cubic MgO (space group No. 225), Na–H complex (Na_Mg–H_i), charge -1, spin 1/2, about C3v symmetry, nucleus: Mg with 6 O at 2.05 to 2.14 Å, 3.45 Å from the atom with the most spin, mean of 6 alike
functional: HSE06
remark: this charge is never the stable one; the isotropic part lacks core polarization
isotropic HFCC of magnesium-25: -0.33 MHz
²⁵Mg axial hyperfine parameter b (A∥ = a + 2b): -0.13 MHz

4H-SiC, C–Mg complex (C_Si–Mg_Si), 4H polytype, charge 0, spin 1, on the hexagonal site of Si and the quasi-cubic site of Si, about C1 symmetry, nucleus: Mg with 4 C at 2.09 to 2.21 Å, part of the defect, 3.12 Å from the atom with the most spin
functional: HSE06
remark: the ground state is unsure; the isotropic part lacks core polarization
isotropic HFCC of magnesium-25: 4.81 MHz
²⁵Mg axial hyperfine parameter b (A∥ = a + 2b): -1.50 MHz

zincite (ZnO), Mg–Sn complex (Mg_Zn–Sn_Zn), charge +1, spin 1/2, about Cs symmetry, nucleus: Mg with 4 O at 1.94 to 2.02 Å, part of the defect, 3.3 Å from the atom with the most spin
functional: PBEsol on HSE06 geometries
remark: probably depends on the cell's size; the isotropic part lacks core polarization
isotropic HFCC of magnesium-25: -2.39 MHz
²⁵Mg axial hyperfine parameter b (A∥ = a + 2b): -0.05 MHz

monoclinic HfO2 (space group No. 14), Mg–W complex (Mg_Hf–W_Hf), charge +1, spin 1/2, about C1 symmetry, nucleus: Mg with 7 O at 2.01 to 2.41 Å, part of the defect, 2.16 Å from the atom with the most spin
functional: DD-PBE0 on HSE06 geometries
remark: this charge is never the stable one; the isotropic part lacks core polarization
isotropic HFCC of magnesium-25: 2.15 MHz
²⁵Mg axial hyperfine parameter b (A∥ = a + 2b): -0.25 MHz

C (space group Fd-3m), Mg on C's site next to Sn on C's site, charge +1, spin 1/2, about Cs symmetry, nucleus: Mg with 9 C at 1.83 to 2.07 Å and 1 Sn at 2.26 Å, part of the defect, 3.71 Å from the atom with the most spin
functional: r2SCAN on HSE06 geometries
remark: the isotropic part lacks core polarization
isotropic HFCC of magnesium-25: 0.78 MHz
²⁵Mg axial hyperfine parameter b (A∥ = a + 2b): -1.18 MHz

wurtzite GaN, Mg–Mn complex (Mg_Ga–Mn_Ga), charge -1, spin 2, about Cs symmetry, nucleus: Mg with 4 N at 2.03 to 2.09 Å, part of the defect, 3.13 Å from the atom with the most spin
functional: HSE06
remark: the isotropic part lacks core polarization
isotropic HFCC of magnesium-25: -0.44 MHz
²⁵Mg axial hyperfine parameter b (A∥ = a + 2b): -0.15 MHz

2H-AlN, Ca–Mg complex (Ca_Al–Mg_Al), charge 0, spin 1, about Cs symmetry, nucleus: Mg with 4 N at 2.00 to 2.06 Å, part of the defect, 3.3 Å from the atom with the most spin
functional: HSE06
remark: the ground state is unsure; the isotropic part lacks core polarization
isotropic HFCC of magnesium-25: 2.23 MHz
²⁵Mg axial hyperfine parameter b (A∥ = a + 2b): -0.19 MHz

cubic BN (space group No. 216), C–Mg complex (C_B–Mg_B), charge +1, spin 1/2, about Cs symmetry, nucleus: Mg with 4 N at 1.83 to 1.85 Å, part of the defect, 1.85 Å from the atom with the most spin
functional: DD-PBE0 on HSE06 geometries
remark: the isotropic part lacks core polarization
isotropic HFCC of magnesium-25: 7.02 MHz
²⁵Mg axial hyperfine parameter b (A∥ = a + 2b): -3.82 MHz